At the PBEsol level, Mg2Ir2Ge (space group Immm) shows a calculated E_g of 0.00 eV.
At the HSE06 level, MgSiO3 (space group P-1) shows a calculated E_g of 6.30 eV. As measured, MgSiO3 (enstatite, Pbca) has a band gap of 8.8 eV (300 K, normal-incidence specular reflectance).
At the r2SCANh level, Cs₂Ti₅O₁₁ (space group C2/m) shows a calculated E_g of 4.24 eV.
At the r2SCAN level, HoZrCo4 (space group F-43m) (remark: 4f levels left out) shows a calculated E_g of 0.00 eV.
At the HSE06 level, Ca₂PF (space group Pmmn) shows a calculated E_g of 1.89 eV.
At the HSE06 level, alpha-Li₃BO₃ shows a calculated E_g of 7.33 eV.
At the r2SCAN+rVV10 level, Bi₂ZnO₄ (space group C2/m) shows a calculated E_g of 2.15 eV.
According to HSE06, ZnGeTeO6 (space group P312) has a calculated E_g of 4.01 eV.